rev-vdW-DF2 on r2SCAN+rVV10 geometries predicts that the reaction As-As + HF → As-F + H-As of one molecule with one As-As bond in amorphous As2Se3 (at one 2.51 Å bond picked as typical, with the attacked As bonded to 2 Se and 1 As, and the leaving As to 2 Se and 1 As at angles of 94° and 101° to the bond) (remark: not checked against measurements; a learned potential made the glass) has a relative energy ΔE of the reactant complex (free gas + empty glass = 0) of -0.22 eV.
RPBE//rev-vdW-DF2 predicts that the reaction vtms* → Si(CH3)3* + CH2CH* on Al/Cu-terminated θ-CuAl2(101) (vtms: vinyltrimethylsilane, SiC5H12) (remark: the surface itself rearranges; the reactant is unbound in this method, so this means little) has an Ea from the adsorbed reactant of 1.38 eV.
r2SCAN on HSE06 geometries predicts that a nearest-neighbor Sr_Hf–Si_Hf pair in ordered Hf0.5Zr0.5O2 in Pc (ferroelectric orthorhombic phase with alternating (001) planes of Hf and Zr, q = -1, S = 1/2, near-C1 symmetry) (remark: this charge is never the stable one) has a spin population summed over all Hf atoms of -0.01 electrons, a spin population summed over all O atoms of 1.01 electrons, a spin population summed over all Si atoms of 0.00 electrons, a spin population summed over all Sr atoms of 0.01 electrons and a spin population summed over all Zr atoms of -0.01 electrons.
DD-r2SCAN gives a nearest-neighbor H_i–Zn_Al pair in α-Al2O3 in R-3c (ground-state structure at each charge state q) (remark: not checked against measurements) a relaxation volume at charge +1, Fermi level at the top of the valence band of 8.7 Å3 and a relaxation volume of the defect with charge +1, electron chemical potential at the CBM of 16.7 Å3.
DFT (PBEsol) predicts that a lone Pd ad-atom directly on TiC(100), with no layer in between (adsorption only, no surface reaction) (remark: the same calculation in r2SCAN+rVV10 missed its lab check) has an adsorption energy relative to the isolated gas-phase atom (positive = exothermic) of 3.59 eV.
B3LYP-D4/C-PCM with no outer waters predicts that aqueous-phase [MnI(H2O)5]+ (geometry: octahedral, multiplicity: 6) has a Mn–I bond length of 2.827 Å, a distance from Mn to the nearest coordinated water oxygen of 2.228 Å and a longest Mn–OH2 bond length of 2.245 Å.
DD-RSH-CAM gives As_i in 3C-GaP (remark: a lower state may be missing; the guest may have taken a host atom's site; this method missed its lab check on levels) a PL FWHM (300 K, hole capture, initial charge -1) of 0.28 eV.
HSE06 at r2SCAN's lattice predicts that a nearest-neighbor Si_Ga–Li_Ga pair in beta-Ga2O3 (charge +1, at a 4-fold site of Ga, C1 symmetry, local vibrational mode: the 2nd highest of 3, mainly a stretch of O-Si) (remark: its lab check passed, but had no case like this; may lie within the host's longitudinal optical band) has a wave number within the harmonic approximation of 864 cm-1.
r2SCAN meta-GGA gives a single He atom inserted into amorphous Ti35Al15N50 (in one cell, at the highest saddle of the easiest endless path, with nearby atoms N 1.95, N 2.04, Ti 2.18, Ti 2.27, Ti 2.60 Å away, without zero-point energy) (remark: not checked against measurements; for H in metallic glasses such barriers are mostly above the measured ones; a learned potential made the glass) an Ea,perm per atom (He gas reference) of 2.65 eV.
r2SCAN molecular dynamics gives the recoil ejection of H2O from the surface of rearranged form of amorphous HfO2 with F, then modified (added HF: 1.7 per nm²) (1.717 eV of recoil energy imparted along the outward normal to the entire H2O moiety, attached via 1 O–Hf bond with its O lying 0.58 Å beneath the topmost atom, 1.19 nm² simulation cell, 0 K, single run) (remark: may be off, as the trajectory didn't conserve energy well; a learned potential made the glass) a net spin moment inside the atomic spheres of the H2O at 13.3 fs of 0.00 μB, a net spin moment inside the atomic spheres of the H2O at 28.3 fs of 0.00 μB, a net spin moment inside the atomic spheres of the H2O at 47.8 fs of 0.00 μB and a net spin moment inside the atomic spheres of the H2O at 71.8 fs of 0.00 μB.
r2SCAN+rVV10 gives a C atom (bonded to H and 2 C; one of 3 alike) of intact adsorbed pyridine on fluorine-passivated anatase TiO2(101), 5.2 terminal + 5.2 bridging F per nm² (coverage 0.86 × 10¹⁴ cm⁻²) a d_C-H of 1.08 Å, a length of the shortest carbon–carbon bond of 1.38 Å, a longest C–C bond of 1.39 Å and a height relative to the topmost heavy atom of the surface before adsorption of 2.6 Å.
HSE06 hybrid DFT predicts that an O dangling bond (backed by one Si) with added OH near the interface of SiO2 on Si0.75Ge0.25(001) strained to Si (5.4 Å from interface 1 on the amorphous SiO2 side) (remark: one site in one model; the site was built around H, so may be tight; a lower structure may be missing; not checked against measurements) has a ΔEb (positive if bound) relative to a free OH radical for EF = E_VBM(Si0.75Ge0.25) of 1.75 eV, an OH binding energy vs. the free radical, positive when bound, EF at Si0.75Ge0.25 mid-gap of 1.30 eV and an OH removal energy to a free OH radical with EF at the Si0.75Ge0.25 conduction-band minimum of 0.84 eV.
HSE06 hybrid DFT predicts that a nearest-neighbor As_Si–Al_Si pair in α-quartz SiO2 in P3_221 (ground-state structure at each charge state q) (remark: the pair may not be bound; not checked against measurements) has an algebraically smallest eigenvalue of Pij, the elastic dipole tensor, in the -2 charge state with EF at the valence-band edge (positive if the crystal expands) of -1.7 eV, a middle of the three eigenvalues of the elastic dipole P, charge state q = -2, Fermi level pinned at the VBM, P > 0 for expansion of 2.0 eV and a P_max(q = -2, EF = E_VBM), largest eigenvalue of the elastic dipole tensor (positive = expansion) of 15.4 eV.
LDA on PBEsol geometries gives Co randomly substituted for Ti in TiSi2 in Fddd (c = 2.9/100 per lattice site, or 9% relative to Ti sites only) a g(EF), electronic density of states per atom at the Fermi level of 0.38 states/(eV atom).
B3LYP-D4/C-PCM gives the first intermediate in the aqueous oxidation of the Ge-Si bond of Ge(OH)3-SiH3 (a cluster model of SiGe) by peracetic acid with HF (3 further explicit waters, etchant at 1 mol/L, its parts already together, multistep oxidation; at this point: adduct) a Ge–Si distance to the leaving group of 2.390 Å, a d(Ge–F) of the new bond of 2.007 Å and a new bond–leaving group bond angle of 85 degrees.
DFT (PBEsol) gives the band of the rock of NH2 bonded to Si (5 modes per cell) at the reacting site before the step N-H* + Hf(NMe2)4 → N-Hf(NMe2)3* + HNMe2 on β-Si3N4(0001) with 6.0 NH2 and 6.0 NH per nm² (1.5 nm² cell) (remark: not checked against measurements) an IIR per cell (E ⊥ surface) of 3.8 km/mol.
r2SCAN meta-GGA gives Lu-doped polar orthorhombic HfO2 (Pca2₁) with Lu on 6.25% of cation sites and charge-compensating vacancies on 1.56% of O sites (ε_biax = -2%, (111) film, one Hf30Lu2O63 SQS, monodomain, axes: 1 long, 3 along P (P = 0 in fluorite)) (remark: not checked against measurements) an effective piezoelectric coefficient d33,f of a clamped film along the film normal of -2.74 pm/V.
r2SCAN+rVV10//rev-vdW-DF2 predicts that the reaction Mo(PhEt)2* + O* → Mo(cyclo[C(CHCH3)CHCHCHCHCH])(PhEt)* + OH* on Mo(111) (PhEt: ethylbenzene) (remark: this method puts whole depositions too far uphill; an adsorbate's ring lies on the surface, and has nearly left its metal) has a reaction energy at infinite separation of the adsorbed species of -3.04 eV.
r2SCAN+rVV10 predicts that a C atom (in C2H6N; bonded to 3 H and N; C-N 1.43 Å) of reacted ZrCp(NMe2)3 (split into C9H17N2Zr (on Al and N) and C2H6N (on Al)) on bare AlN(10-10) (coverage 0.59 per nm²) (remark: other products may be lower) has a d_min(C–H) of 1.10 Å, a longest C–H bond of 1.15 Å and a height relative to the topmost heavy atom of the surface before adsorption of 2.2 Å.
r2SCAN+rVV10 gives a lone Pd ad-atom directly on NiAl(110), with no layer in between (remark: this method missed its lab check on barriers) a hopping barrier along the easiest diffusion direction of 0.373 eV.
r2SCAN meta-GGA predicts that K_i in zinc-blende BAs has a Bader charge of the K atom in charge state +1 of 0.43 e.
HSE06 ΔSCF predicts that a Ga atom (bonded to 5 O at 1.85 to 2.09 Å; 2.2 Å from the defect's centre; 3.2 Å into the amorphous InGaZnO4 from the interface) at interstitial H (charge +1; 1.0 Å into the amorphous InGaZnO4 from the interface) in a stack of amorphous HfO2 film on amorphous InGaZnO4 (remark: atoms' shifts narrowly missed their lab check; one small model of the interface) has a gallium 2p binding energy minus its average over the interior of the amorphous InGaZnO4 lacking the defect of 0.12 eV.
r2SCAN+rVV10//rev-vdW-DF2 predicts that the elementary step AlI4* → AlI3* + I* on the Al/Cu-terminated η2-CuAl(001) surface, with cell axes ordered b < c < a (remark: the same calculation in rev-vdW-DF2 missed its lab check) has an Ea from the adsorbed reactant of 0.03 eV.
r2SCAN+rVV10 predicts that the band of the skeletal bend at Ti bonded to three Ir and three N (one mode per cell) at the reacting site after the step Ti(NMe2)4 → Ti(NMe2)3* + NMe2* on bare Ir(111) (1.0 nm² cell) (remark: not checked against measurements; the product may have lower forms) has an IIR per cell (E ⊥ surface) of 0.6 km/mol.